Calculated properties

monoclinic hafnium oxide, Ba_Hf–Sn_Hf
functional: HSE06
remark: some electrons of Ba_Hf–Sn_Hf(-4) may be the host's own; the host may rearrange around Ba_Hf–Sn_Hf(-4)
binding energy (Ba_Hf (q = -2) + Sn_Hf (q = -2) -> (Ba_Hf–Sn_Hf) (q = -4), positive means attraction): -0.48 eV